DFT results

According to PBE+D3(BJ), NbLaN₂Br₂ [Pmm2, #25] has a conduction-band effective mass of 0.69 m0.
According to PBEsol, ZnCd₇Se₈ [P3m1, #156] (+2.4% shear strain between [11-20] and [0001]) has a conduction-band effective mass of 0.06 m0.